DFT results

With r²SCAN, we obtain for the (1 0 0) surface plane of Zn4Rh2Mg3 (space group C2/m) (film thickness 4.2 Å) a surface energy σ of 1.5 J/m2.